PBEsol on r2SCAN geometries gives an extra Ag atom in amorphous Na2Si2O5 (Fermi level at mid-gap) (remark: not checked against measurements; a learned potential made the glass) an energetically favoured charge state of 1 e.
DD-PBE0 on r2SCAN geometries gives one excess Na atom in organosilicate low-k dielectric (SiCOH) with 1/4 of bridges as CH2 (E_F = (E_VBM + E_CBM)/2) (remark: not checked against measurements; the glass is a bond-switching model) an energetically favoured charge state of 1 e.
PBEsol on r2SCAN geometries gives K interstitial in a-ZrSiO4 (E_F = (E_VBM + E_CBM)/2) (remark: not checked against measurements; a learned potential made the glass) an energetically favoured charge state of 1 e.
HSE06 on r2SCAN geometries predicts that Rh on Si's site at the 90° Shockley partial in Si [Fd-3m] (Burgers vector 1/6⟨112⟩, line along ⟨110⟩, glide plane (111), core structure: glide set, with the double-period reconstruction, one defect per 15.4 Å of line) (remark: not checked against measurements) has an equilibrium charge state q at the dislocation core for E_F = E_VBM + E_g/2 of -1 e, a most stable charge state in the bulk with the Fermi level at mid-gap of 1 e, a (0/-1) transition level above the bulk valence band maximum for the defect at the dislocation core of 0.29 eV, a Fermi level above the bulk VBM at which the defect in the bulk changes between charge states +1 and 0 of 0.59 eV and a Fermi level above the bulk VBM at which the defect in the bulk changes between charge states 0 and -1 of 0.88 eV.
PBEsol on r2SCAN geometries gives Li interstitial in a-Si4O5N2 (E_F = (E_VBM + E_CBM)/2) (remark: not checked against measurements; a learned potential made the glass) an energetically favoured charge state of 1 e.
r2SCAN gives an extra Cd atom in organosilicate glass (SiCOH) with two methyl groups to three Si (Fermi level at mid-gap) (remark: not checked against measurements; the glass is a bond-switching model; no lower charge was tried) an energetically favoured charge state of 0.00 e.
HSE06 on r2SCAN geometries predicts that Na interstitial in hydrogenated amorphous silicon carbonitride (a-SiCN:H, 39 at.% H) (E_F = (E_VBM + E_CBM)/2) (remark: not checked against measurements; the glass is a bond-switching model) has an energetically favoured charge state of 1 e.
DD-PBE0 on r2SCAN geometries gives an extra Ga atom in amorphous sp²-bonded BN (Fermi level at mid-gap) (remark: not checked against measurements; the glass is a bond-switching model) an energetically favoured charge state of 1 e.
HSE06 on r2SCAN geometries gives O_N at an (a+c)-type threading mixed dislocation in AlN [P63mc] (1/3⟨11-23⟩(1-100) slip system, dislocation line along [0001], lowest-energy core configuration found, 1 defect per 10.0 Å of dislocation length) (remark: not checked against measurements) an equilibrium charge state q at the dislocation core for E_F = E_VBM + E_g/2 of 1 e, a most stable charge state in the bulk with the Fermi level at mid-gap of 1 e, a (+1/-1) transition level above the bulk valence band maximum for the defect at the dislocation core of 3.64 eV and a Fermi level above the bulk VBM at which the defect in the bulk changes between charge states +1 and -1 of 5.13 eV.
r2SCAN+rVV10 on r2SCAN geometries predicts that an extra Li atom in amorphous Ta3N5 (Fermi level at mid-gap) (remark: not checked against measurements; a learned potential made the glass) has an energetically favoured charge state of 1 e.
r2SCAN+rVV10 on r2SCAN geometries predicts that interstitial In in organosilicate glass (SiCOH) with a CH3/Si ratio of 2/3 (E_F = (E_VBM + E_CBM)/2) (remark: not checked against measurements; the glass is a bond-switching model) has an energetically favoured charge state of 1 e.
DD-PBE0 on r2SCAN geometries gives copper interstitial in amorphous SiBCN with 8% hydrogen (E_F = (E_VBM + E_CBM)/2) (remark: not checked against measurements; the glass is a bond-switching model; no lower charge was tried; the guest binds to a flaw of the glass in some cells) an energetically favoured charge state of -1 e.
DD-PBE0 on r2SCAN geometries gives an extra K atom in amorphous Ta2O5 (Fermi level at mid-gap) (remark: not checked against measurements; a learned potential made the glass) an energetically favoured charge state of 1 e.
r2SCAN+rVV10 on r2SCAN geometries predicts that an extra Rh atom in amorphous HfO2 (Fermi level at mid-gap) (remark: not checked against measurements; a learned potential made the glass) has an energetically favoured charge state of 1 e.
PBEsol on r2SCAN geometries predicts that an extra Ge atom in hydrogenated amorphous silicon nitride (SiN:H) with 20% H (Fermi level at mid-gap) (remark: not checked against measurements; the glass is a bond-switching model; no lower charge was tried; the guest binds to a flaw of the glass in some cells) has an energetically favoured charge state of 0.00 e.
r2SCAN predicts that K interstitial in a-Na2Si2O5 (E_F = (E_VBM + E_CBM)/2) (remark: not checked against measurements; a learned potential made the glass) has an energetically favoured charge state of 1 e.
HSE06 on r2SCAN geometries predicts that an extra Sb atom in fluorosilicate glass (SiOF) with 7% F (Fermi level at mid-gap) (remark: not checked against measurements; the glass is a bond-switching model) has an energetically favoured charge state of 0.00 e.
PBEsol on r2SCAN geometries gives Pb interstitial in a-InGaZnO4 (E_F = (E_VBM + E_CBM)/2) (remark: not checked against measurements; a learned potential made the glass) an energetically favoured charge state of 2 e.
HSE06 on r2SCAN geometries gives Ni substituting for Si at the 90° Si-core basal Shockley partial in SiC [P63mc] (4H polytype, Burgers vector 1/3⟨1-100⟩, line along ⟨11-20⟩, glide plane (0001), core structure: glide set, with the double-period reconstruction, one defect per 12.3 Å of line) (remark: not checked against measurements) an equilibrium charge state q at the dislocation core for E_F = E_VBM + E_g/2 of -1 e, a most stable charge state in the bulk with the Fermi level at mid-gap of -1 e, a (+2/0) transition level above the bulk valence band maximum for the defect at the dislocation core of 0.92 eV, a (0/-1) transition level above the bulk valence band maximum for the defect at the dislocation core of 1.55 eV, a Fermi level above the bulk VBM at which the defect in the bulk changes between charge states +1 and 0 of 0.40 eV and a Fermi level above the bulk VBM at which the defect in the bulk changes between charge states 0 and -1 of 0.82 eV.
DD-PBE0 on r2SCAN geometries predicts that Cu interstitial in hydrogenated amorphous silicon carbonitride (a-SiCN:H, 39 at.% H) (E_F = (E_VBM + E_CBM)/2) (remark: not checked against measurements; the glass is a bond-switching model; no lower charge was tried) has an energetically favoured charge state of 1 e.
HSE06 on r2SCAN geometries gives Cu interstitial in a-Ge2As3Se5 (E_F = (E_VBM + E_CBM)/2) (remark: not checked against measurements; a learned potential made the glass; the guest binds to a flaw of the glass in some cells) an energetically favoured charge state of 1 e.
DD-PBE0 on r2SCAN geometries gives an extra La atom in amorphous Si2N2O (Fermi level at mid-gap) (remark: not checked against measurements; a learned potential made the glass; the guest binds to a flaw of the glass in some cells) an energetically favoured charge state of 1 e.
HSE06 on r2SCAN geometries predicts that an interstitial Cu atom in Si-rich hydrogenated amorphous silicon nitride (a-SiN:H) containing 13 at.% H (E_F = (E_VBM + E_CBM)/2) (remark: not checked against measurements; the glass is a bond-switching model) has an energetically favoured charge state of 1 e.
PBEsol on r2SCAN geometries predicts that an extra Rh atom in amorphous HfSiO4 (Fermi level at mid-gap) (remark: not checked against measurements; a learned potential made the glass) has an energetically favoured charge state of 0.00 e.